HSE06 on r2SCAN geometries run on heavily silicon-doped InN (P63mc, 6.25% of the indium replaced, 2.0×10²¹ dopant atoms/cm³), periodic array of neutral dopants, at the undoped r2SCAN lattice, no spin-orbit coupling (remark: not checked against measurements) finished: dopant scattering potential for electrons (rms matrix element times cell volume, between states 0.55 Å⁻¹ apart and 1.44 eV from the band edge) = 35 eV Å³
HSE06 on r2SCAN+rVV10 geometries run on polar Pca2₁ HfO2 with cation-site fractions of 3.12% Si and 3.12% Ce, stress-free, one quasi-random Hf30SiCeO64 cell, lowest unconstrained path found for polarization reversal in 32 formula units (remark: not checked against measurements; the saddle is unconfirmed) finished: switching barrier = 19.8 meV per formula unit
PBEsol on r2SCAN+rVV10 geometries run on wurtzite AlN(0001) thin-film capacitor with its top and bottom Pt(111) electrodes shorted together, 8 cation planes thick, fcc Pt strained to fit the film, abrupt single-domain model, with 1/3 N removed and 1/3 O added for each outermost cation at its top interface, at the bottom electrode (remark: the same calculation in r2SCAN+rVV10 missed its lab check; an electrode reconstructed; includes any change in the interface's bonding) finished: change in the electron barrier on polarization switching (pointing away from the electrode minus toward it) = -0.02 eV
DD-PBE0 on HSE06 geometries run on magnesium oxide (Fm-3m), Ni at the Mg position (Ni_Mg), charge +1, spin 1/2, about D4h symmetry, nucleus: Mg with 6 O at 2.08 to 2.11 Å, 4.23 Å from the atom with the most spin, mean of 2 alike finished: quadrupole coupling eQVzz/h of ²⁵Mg = 0.17 MHz, net spin on the atom (in its Voronoi cell) = 0.005 electrons
r2SCAN+rVV10 run on amorphous-phase Nb2O5, reaction Nb-O + HCl → Nb-Cl + H-O of one molecule with one Nb-O bond, at one 1.87 Å bond picked for a low product, with the attacked Nb bonded to 5 O, and the leaving O to 2 Nb at an angle of 111° to the bond (remark: this method missed its lab check on reaction energies; a learned potential made the glass; other bonds change too; the search is unsure in glasses with a metal; the molecule splits at another bond first; the attacked bond doesn't fully break) finished: reaction energy (from the free gas and the empty glass, negative if favourable) = -1.02 eV
GGA-PBEsol run on Si(100)-(2×1)-H phase with all dimers doubly occupied as H–Si–Si–H, band of the N-C stretch of CH2 bonded to C and N (mixed with the C-C stretch of CH3 bonded to C; the lower in wavenumber of 2 such; one mode per cell) at the reacting site after the step Si-H* + Hf(NEtMe)4 → Si-Hf(NEtMe)3* + HNEtMe, 1.2 nm² cell (remark: not checked against measurements; the product may have lower forms; rough, from few k-points) finished: infrared intensity (per cell, summed over both in-plane directions) = 53 km/mol
r2SCAN on HSE06 geometries run on rutile TiO2 (P42/mnm), Rh on Ti's site, charge +2, spin 3/2, about C2 symmetry, nucleus: O with 1 Rh at 1.97 Å and 2 Ti at 1.97 to 1.98 Å, 1.97 Å from the atom with the most spin, mean of 2 alike (remark: the ground state is unsure) finished: quadrupole coupling eQVzz/h of ¹⁷O = -5.89 MHz, net spin on the atom (in its Voronoi cell) = 0.043 electrons
HISS run on wurtzite ZnO (P63mc), Ga on Zn's site next to a vacancy of O, net spin 0 μB at charge +3 and 1 μB at charge +2, in a metastable form at charge +2 (remark: one charge is never the lowest (negative U); the pair isn't bound at some charges; from an extrapolated curve; such barriers missed their lab check, and real ones can be far lower) finished: classical capture barrier from the configuration-coordinate curves (electron capture at charge +3) = 0.00 eV, Marcus capture barrier (electron capture at charge +3) = 0.01 eV, Marcus capture barrier (hole capture at charge +2) = 0.32 eV